DFT results

compound	symmetry	theory	volume per atom [Å3/atom]
orthorhombic CdHg2SSe2	Cmc2_1	r2SCAN	28.1
orthorhombic ordered Si0.5Ge0.25Sn0.25	Ama2	PBEsol	24.0